LAK on r²SCAN geometries run on a-Ga-Zn-O (cation ratio Ga:Zn = 1:1), O atom (bonded to 2 Ga and 1 Zn; 3.68 Å from the defect) at interstitial H (charge -1; as a hydroxyl; nearest metals Zn at 2.4 Å, Ga at 2.4 Å, Zn at 2.4 Å, Zn at 2.6 Å and Ga at 3.2 Å) (remark: such values missed their lab check; a learned potential made the glass; metals trap two of the electrons; includes a lasting rearrangement of the glass) finished: C_Q(¹⁷O) = 4.55 MHz